DFT results

With r²SCAN, we obtain for monoclinic tungsten dioxide a mass per unit volume of 10.77 g cm⁻³, a decomposition energy ΔE_d (compound minus competing phases) of 7 meV/atom, an E_coh per atom of 6.64 eV atom⁻¹ and a density of states at the Fermi level of 0.13 per eV per atom. In experiments on it, the density is 10.8 g/cm³ (monoclinic, 298 K) and the cohesive energy is 6.71 eV per atom (heats of formation). With r²SCAN+rVV10, we obtain for TeSe2O6 (Pa-3) a mass per unit volume of 4.16 g cm⁻³, a decomposition energy ΔE_d (compound minus competing phases) of 100 meV/atom and an E_coh per atom of 3.54 eV atom⁻¹. With r²SCAN+rVV10, we obtain for CaY7Bi2Se6 (Fm-3m) a mass per unit volume of 6.22 g cm⁻³, a decomposition energy ΔE_d (compound minus competing phases) of 56 meV/atom, an E_coh per atom of 5.17 eV atom⁻¹ and a density of states at the Fermi level of 0.35 per eV per atom. With r²SCAN, we obtain for Y2Au3Al5 (Cmc2_1) a mass per unit volume of 7.93 g cm⁻³, a decomposition energy ΔE_d (compound minus competing phases) of 18 meV/atom, an E_coh per atom of 4.37 eV atom⁻¹ and a density of states at the Fermi level of 0.29 per eV per atom. With r²SCAN, we obtain for CoBO3 (R-3c) a mass per unit volume of 5.01 g cm⁻³, a decomposition energy ΔE_d (compound minus competing phases) of 42 meV/atom and an E_coh per atom of 5.78 eV atom⁻¹. With r²SCAN, we obtain for MgNb3O8 (P2) (NM calculation) a mass per unit volume of 5.24 g cm⁻³, an E_coh per atom of 6.53 eV atom⁻¹ and a density of states at the Fermi level of 0.408 per eV per atom. Calculations on K2Cu3(SeO3)4 (P-1) with r²SCAN+U yield a mass per unit volume of 4.18 g cm⁻³ and a decomposition energy ΔE_d (compound minus competing phases) of 1 meV/atom. Calculations on CuMg5O6 (C2) with r²SCAN+U yield a mass per unit volume of 4.16 g cm⁻³ and a decomposition energy ΔE_d (compound minus competing phases) of 17 meV/atom. Calculations on NaAg3Si2O6 (Pca2_1) with r²SCAN+rVV10 yield a mass per unit volume of 5.19 g cm⁻³, a decomposition energy ΔE_d (compound minus competing phases) of 43 meV/atom and an E_coh per atom of 4.93 eV atom⁻¹. With r²SCAN+U, we obtain for LaTi(BO3)2 (P21/m) a mass per unit volume of 4.38 g cm⁻³ and a decomposition energy ΔE_d (compound minus competing phases) of 16 meV/atom. With r²SCAN, we obtain for BeGeAs2 (I-42d) a mass per unit volume of 4.85 g cm⁻³ and a decomposition energy ΔE_d (compound minus competing phases) of -64 meV/atom. With r²SCAN, we obtain for EuTa2WS6 (Amm2) a mass per unit volume of 7.07 g cm⁻³, a decomposition energy ΔE_d (compound minus competing phases) of 86 meV/atom and an E_coh per atom of 5.71 eV atom⁻¹. Calculations on ThScGe2 (Pmmn) with r²SCAN yield a mass per unit volume of 7.73 g cm⁻³, a decomposition energy ΔE_d (compound minus competing phases) of 146 meV/atom, an E_coh per atom of 5.19 eV atom⁻¹ and a density of states at the Fermi level of 0.62 per eV per atom. With r²SCAN, we obtain for HfTiMoO7 (Cmcm) a mass per unit volume of 5.67 g cm⁻³, a decomposition energy ΔE_d (compound minus competing phases) of 73 meV/atom and an E_coh per atom of 6.55 eV atom⁻¹. With r²SCAN, we obtain for Ag2MgSiS4 (Pmn2_1) a mass per unit volume of 3.80 g cm⁻³, a decomposition energy ΔE_d (compound minus competing phases) of 11 meV/atom and an E_coh per atom of 3.77 eV atom⁻¹. With r²SCAN, we obtain for Ba2NbSbO6 (R3) a mass per unit volume of 5.92 g cm⁻³, a decomposition energy ΔE_d (compound minus competing phases) of 105 meV/atom and an E_coh per atom of 5.69 eV atom⁻¹. Calculations on Cs2Te3 (Cmc2_1) with r²SCAN+rVV10 yield a mass per unit volume of 4.81 g cm⁻³ and an E_coh per atom of 2.72 eV atom⁻¹. With r²SCAN+rVV10, we obtain for Li3Ti4Ni4In3Sn (R3m) a mass per unit volume of 6.83 g cm⁻³, a decomposition energy ΔE_d (compound minus competing phases) of 53 meV/atom and an E_coh per atom of 4.10 eV atom⁻¹. With r²SCAN+rVV10, we obtain for Tl3Al5As8 (P-4) a mass per unit volume of 5.57 g cm⁻³, a decomposition energy ΔE_d (compound minus competing phases) of 54 meV/atom and an E_coh per atom of 3.48 eV atom⁻¹. With r²SCAN+D4, we obtain for LiI (P4/nmm) a mass per unit volume of 4.02 g cm⁻³. In the lab, LiI (Fm-3m) shows a density of 4.08 g/cm³ (theoretical density). With r²SCAN, we obtain for Zr6Ti2Re (R-3) a mass per unit volume of 7.26 g cm⁻³, a decomposition energy ΔE_d (compound minus competing phases) of 88 meV/atom, an E_coh per atom of 5.68 eV atom⁻¹ and a density of states at the Fermi level of 0.94 per eV per atom. Calculations on Pr2Co2Al (C2/c) with r²SCAN yield a mass per unit volume of 6.84 g cm⁻³, a decomposition energy ΔE_d (compound minus competing phases) of 105 meV/atom and a density of states at the Fermi level of 0.74 per eV per atom. Calculations on Ba3Al7Si16 (P-43n) with r²SCAN yield a mass per unit volume of 2.94 g cm⁻³, a decomposition energy ΔE_d (compound minus competing phases) of 75 meV/atom, an E_coh per atom of 4.21 eV atom⁻¹ and a density of states at the Fermi level of 0.28 per eV per atom. Calculations on Ta6CoSb (Pm-3) with r²SCAN yield a mass per unit volume of 15.07 g cm⁻³, a decomposition energy ΔE_d (compound minus competing phases) of 148 meV/atom, an E_coh per atom of 6.89 eV atom⁻¹ and a density of states at the Fermi level of 1.02 per eV per atom.